Simulation summary

DFT (LDA) predicts that LuSc2LaO6 [R32] has a calculated bandgap energy of 3.64 eV.

PET-OMat-S (machine-learned potential) predicts that Cu3AuGe4 [P2/m] ([100] axis strained uniaxially by -3%) has an average volume per atom of 16.9 Å^3/atom.

optB88-vdW gives Hg3SeTe2 [P3m1] (-2.4% uniaxial strain along [0001]) an average volume per atom of 34.2 Å^3/atom.

DFT-PBE gives Au5V4Ta6 [P4_2/mnm] a length of lattice vector a of 9.962 Å and a lattice parameter c of 5.075 Å.